[r²SCAN+rVV10 with HSE06 band edges] ThSiO4(110) contacted by Pd(100), coincidence cell 2 (remark: this method failed a lab check: a barrier's change between two metals on one substrate): Schottky barrier Φn = 3.14 eV, Schottky barrier Φp = 3.66 eV
[r²SCAN+rVV10 with HSE06 band edges] F-43m CdTe(110) on P43212 Y2Ge2O7(101), fit 2: valence band discontinuity ΔEv (positive if higher in CdTe) = 2.87 eV, conduction band discontinuity ΔEc (positive if higher in CdTe) = -1.67 eV
[r2SCAN] cubic KY3F10: E_form = -4.30 eV per atom
[r²SCAN+rVV10 with HSE06 band edges] Al2Ge2O7(100) contacted by Al(111) (remark: this method failed a lab check: a barrier's change between two metals on one substrate): Schottky barrier Φn = 1.80 eV, Schottky barrier Φp = 3.86 eV
[r²SCAN+rVV10 with HSE06 band edges] I4/mmm OsAl2(001) on Fm-3m NaF(100), fit 2: valence band discontinuity ΔEv (positive if higher in OsAl2) = 7.02 eV, conduction band discontinuity ΔEc (positive if higher in OsAl2) = -0.784 eV
[HSE06 + spin-orbit coupling] Si/Si0.875Sn0.125 heterojunction, pseudomorphic on Ge(001): conduction band discontinuity ΔEc (positive if higher in Si0.875Sn0.125) = 0.286 eV, valence band discontinuity ΔEv (positive if higher in Si) = -0.121 eV, calculated bandgap of Si = 0.469 eV
[r²SCAN+rVV10] monoclinic tungsten trioxide-structured WO3(−101) covered by Ni(001): interlayer distance at the interface = 1.46 angstrom
[r²SCAN+rVV10] Cu3Sn(001) covered by Al(100): separation work = 1.79 J m⁻², shortest film–substrate distance = 2.54 angstrom, CPD = -0.324 eV
[r²SCAN+rVV10 with HSE06 band edges] SrTa2O6(100)/BiAlO3(11-20) heterointerface: valence band discontinuity ΔEv (positive if higher in SrTa2O6) = -0.714 eV, conduction band discontinuity ΔEc (positive if higher in SrTa2O6) = 0.409 eV
[r²SCAN+rVV10] NiSi(001) covered by LaBi(100): separation work = 1.52 J m⁻², shortest film–substrate distance = 2.63 angstrom, CPD = -0.775 eV
[HSE06 + spin-orbit coupling] In0.25Al0.75Sb/InAs0.375Sb0.625 on InP0.5625Sb0.4375(001) (remark: a layer has next to no gap): conduction band discontinuity ΔEc (positive if higher in InAs0.375Sb0.625) = -1.14 eV, valence band discontinuity ΔEv (positive if higher in In0.25Al0.75Sb) = -0.229 eV, calculated bandgap of In0.25Al0.75Sb = 1.35 eV, calculated bandgap of InAs0.375Sb0.625 = -0.0229 eV
[r²SCAN+rVV10 with HSE06 band edges] SrTa2O6(100)/GaAs(110) heterointerface: valence band discontinuity ΔEv (positive if higher in SrTa2O6) = -4.72 eV, conduction band discontinuity ΔEc (positive if higher in SrTa2O6) = -1.22 eV
[r²SCAN+rVV10] CuGaSe2(101) covered by Sr4P2O(110): separation work = 1.03 J m⁻², shortest film–substrate distance = 2.10 angstrom, interfacial dipole = -2.15 eV
[r²SCAN+rVV10] Cu(111) covered by BaNb4O6(001), coincidence cell 4: separation work = 1.37 J m⁻², shortest film–substrate distance = 2.51 angstrom, CPD = -2.06 eV
[r²SCAN+rVV10] In2Si2O7(010) covered by TaB2(10-12) (remark: this method failed a lab check: work of separation): separation work = 3.02 J m⁻²
[r²SCAN+rVV10] InAlTe3 (space group Cc): E_form = -0.47 eV per atom
[r²SCAN+rVV10] Bi2TeO6(010) covered by ZrRu(100): shortest film–substrate distance = 1.98 angstrom, interfacial dipole = -1.91 eV
[r²SCAN+rVV10 with HSE06 band edges] ferroelectric orthorhombic HfO2(210)/SiSe2(100) heterointerface: valence band discontinuity ΔEv (positive if higher in HfO2) = -1.16 eV, conduction band discontinuity ΔEc (positive if higher in HfO2) = 2.22 eV
[r²SCAN+rVV10] BaSnO3(100) covered by BaMg2Bi2(0001): separation work = 1.99 J m⁻², shortest film–substrate distance = 2.02 angstrom, interfacial dipole = 0.00311 eV
[r²SCAN+rVV10] FeSe2(001) covered by NaN3(01-12): separation work = 0.590 J m⁻², shortest film–substrate distance = 1.98 angstrom, interfacial dipole = -2.19 eV
[HSE06 with r²SCAN's spin-orbit shift] ZrSe2/PtTeSe bilayer: calculated bandgap of PtTeSe = 1.13 eV, calculated bandgap of ZrSe2 = 1.08 eV
[r²SCAN+rVV10 with HSE06 band edges] WS2(0001) contacted by Lu(0001), coincidence cell 2 (remark: this method failed a lab check: a barrier's change between two metals on one substrate): Schottky barrier Φn = 0.553 eV, Schottky barrier Φp = 0.951 eV
[r²SCAN+rVV10] GeSe(100) covered by RhSi(100): shortest film–substrate distance = 2.42 angstrom, interfacial dipole = 0.286 eV
[r²SCAN+rVV10 with HSE06 band edges] InSbS3(001) contacted by TaO2(100) (remark: this method failed a lab check: a barrier's change between two metals on one substrate): Schottky barrier Φn = 0.349 eV, Schottky barrier Φp = 1.80 eV
[r²SCAN+rVV10] KMgF3(100) covered by AlInP2(001) [zincblende (100)]: separation work = 0.682 J m⁻², shortest film–substrate distance = 2.25 angstrom, interfacial dipole = -0.0665 eV
[r²SCAN+rVV10 with HSE06 band edges] MgO(100) contacted by TiAl(110) (remark: this method failed a lab check: a barrier's change between two metals on one substrate): Schottky barrier Φn = 2.79 eV, Schottky barrier Φp = 3.90 eV
[r²SCAN+rVV10 with HSE06 band edges] Sr2NBr(10-14)/LaSeF(10-10) heterointerface: valence band discontinuity ΔEv (positive if higher in Sr2NBr) = 0.658 eV, conduction band discontinuity ΔEc (positive if higher in Sr2NBr) = 1.09 eV
[HSE06 with r²SCAN's spin-orbit shift] In2Se3-tet/WTe2 bilayer: calculated bandgap of WTe2 = 1.14 eV, calculated bandgap of In2Se3-tet = 1.50 eV
[r²SCAN+rVV10 with HSE06 band edges] R-3c Ba3W2O9(01-12) on P-3m1 Mg3Nb6O11(11-20): valence band discontinuity ΔEv (positive if higher in Ba3W2O9) = -3.61 eV, conduction band discontinuity ΔEc (positive if higher in Ba3W2O9) = 0.131 eV
[HSE06 + spin-orbit coupling] Al0.5625Ga0.4375Sb/InP0.375Sb0.625 heterojunction, pseudomorphic on InP0.375Sb0.625(001): valence band discontinuity ΔEv (positive if higher in Al0.5625Ga0.4375Sb) = 0.0424 eV, calculated bandgap of Al0.5625Ga0.4375Sb = 0.987 eV
[r²SCAN+rVV10] P42/mnm ZnF2(101) on R3m MoS2(0001): separation work = 0.341 J m⁻², shortest film–substrate distance = 2.88 angstrom, interfacial dipole = 0.393 eV
[r²SCAN+rVV10] CaCd2As2(0001) covered by NdHg(100), coincidence cell 2 (remark: this method failed a lab check: work of separation): separation work = 1.92 J m⁻²